First-principles data

crystal & symmetry & case & method & remark & result \\
\hline
Fe$_{3}$Ir & P4/mmm & +3.6% equibiaxial strain in (001), other strain components zero & WC & - & density of states within about 0.2 eV of the Fermi level 0.702 states/eV per atom; spin polarisation near the Fermi level -13.38 %; largest spin moment on one atom 2.791 μB \\
PdAuIn & I4mm & -0.75% uniaxial strain along [001] & r²SCAN+rVV10 & - & density of states within about 0.2 eV of the Fermi level 0.339 states/eV per atom; mean Fermi velocity 11.02 10⁵ m/s \\
Ru3Mo3Ni2 & P4mm & - & DFT (LDA) & - & density of states within about 0.2 eV of the Fermi level 0.770 states/eV per atom \\
Zr2Nb2C3 & C2/m & - & DFT (LDA) & - & density of states within about 0.2 eV of the Fermi level 0.313 states/eV per atom \\
Ta$_{5}$W$_{4}$Ru & P4/mmm & - & HISS & - & density of states within about 0.2 eV of the Fermi level 0.446 states/eV per atom \\
Zr2AuGa3 & R-3m & -1.2% biaxial strain in the (11-20) plane & DFT-r2SCAN & - & density of states within about 0.2 eV of the Fermi level 0.477 states/eV per atom; energy relative to the unstrained cell 4.480 meV/atom; mean in-plane stress, positive in tension -3.441 GPa \\
Ba2ZnAl & Imm2 & -1.5% biaxial strain in the (100) plane & DFT-PBEsol & doubtful: the k-mesh, or the interpolation on it, may be too coarse & density of states within about 0.2 eV of the Fermi level 0.776 states/eV per atom; mean Fermi velocity 3.605 10⁵ m/s; energy relative to the unstrained cell 2.881 meV/atom \\
D019 WCo$_{3}$ & - & +1.6% (10$\bar{1}$0) biaxial strain & DFT-r2SCAN & - & density of states within about 0.2 eV of the Fermi level 0.536 states/eV per atom; spin polarisation near the Fermi level 11.49 %; largest spin moment on one atom 0.907 μB \\
AgAu$_{2}$Sn$_{4}$ & R$\bar{3}$m & - & DFT-HSE06 & doubtful & density of states within about 0.2 eV of the Fermi level 0.360 states/eV per atom \\
HfNb$_{9}$ & P4/mmm & - & DFT-r2SCAN & - & density of states within about 0.2 eV of the Fermi level 1.488 states/eV per atom \\
WAu5 & P-62m & - & DFT (LDA) & - & density of states within about 0.2 eV of the Fermi level 0.581 states/eV per atom \\
PbGe$_{3}$ & R3m & lattice parameters set to SnGe$_{3}$ values & DFT-r2SCAN & - & density of states within about 0.2 eV of the Fermi level 0.093 states/eV per atom \\
Ni$_{2}$AgAl$_{5}$ & Imm2 & - & DFT-HSE06 & - & density of states within about 0.2 eV of the Fermi level 0.312 states/eV per atom \\
La$_{4}$RhAg$_{3}$ & Pmm2 & -0.75% (100) biaxial strain & mBEEF & - & density of states within about 0.2 eV of the Fermi level 0.790 states/eV per atom \\
InSb & R-3m & - & PBEsol+D3(BJ) & - & density of states within about 0.2 eV of the Fermi level 0.581 states/eV per atom; mean Fermi velocity 10.46 10⁵ m/s \\
TaPt & Pm-3m & - & HSE12 & - & density of states within about 0.2 eV of the Fermi level 0.960 states/eV per atom; mean Fermi velocity 5.943 10⁵ m/s \\
EuSe$_{2}$ & I4/mmm & - & DFT-r2SCAN & doubtful & density of states within about 0.2 eV of the Fermi level 1.301 states/eV per atom \\
Re4Fe2PtPd3 & P4mm & - & DFT-HSE06 & - & density of states within about 0.2 eV of the Fermi level 0.568 states/eV per atom; spin polarisation near the Fermi level 14.10 %; largest spin moment on one atom 3.084 μB \\
Sr2NiPt3Si4 & P-4m2 & - & DFT-r2SCAN & - & density of states within about 0.2 eV of the Fermi level 0.463 states/eV per atom; shear modulus (Hill average) 44.32 GPa; Young's modulus (Hill average) 118.2 GPa; elastic constant C11 182.8 GPa; elastic constant C12 73.18 GPa; elastic constant C13 97.22 GPa \\
Rh2NiAg3 & C2/m & - & DFT-HSE06 & - & density of states within about 0.2 eV of the Fermi level 0.332 states/eV per atom; spin polarisation near the Fermi level -30.39 %; largest spin moment on one atom 1.113 μB \\
TaSn$_{2}$SSe$_{5}$ & P3m1 & -2.25% equibiaxial strain in (0001), other strain components zero & TASK & - & density of states within about 0.2 eV of the Fermi level 0.223 states/eV per atom \\
LaCr$_{2}$Si$_{2}$ & I4/mmm & ε_[110] = -0.8%, uniaxial & BEEF-vdW & - & density of states within about 0.2 eV of the Fermi level 0.519 states/eV per atom; largest spin moment on one atom 2.272 μB \\
PtCu$_{5}$Co$_{4}$ & P3m1 & - & GAM & - & density of states within about 0.2 eV of the Fermi level 0.791 states/eV per atom; spin polarisation near the Fermi level -61.40 %; largest spin moment on one atom 1.787 μB \\
Hf3Ge2 & P4/mbm & +6.75% shear strain between [001] and [110] & MS1 & - & density of states within about 0.2 eV of the Fermi level 0.698 states/eV per atom \\